| Crystal | Case | Functional | Remark | Mean separation of the defect's hydrogen atom from 3 neighbouring zirconium atoms [Å] |
|---|---|---|---|---|
| m-ZrO2 | H_i–V_O pair, C1-symmetric defect at the 3-fold O site, q = 0 | HSE06 at r2SCAN's lattice | the H fills the vacancy | 2.143 |